Computed values

cubic LiIn [#227] by r2SCAN → reflectance trough wavelength 720 nm, reflectance at the dip 55 %